Computed values

Q: What does DFT-HSE06 give for Ni₁₂Pt₂MoCr (space group Cmmm)?
A: The magnetic moment is 0.77 μ_B/atom.